Calculated properties

1. In3AlBi4 (P-4m2), on the lattice of In3AlSb4: B1WC (remark: doubtful: the run may have ended in a false, metastable or unconverged electronic or spin state) calculated bandgap 0.4 eV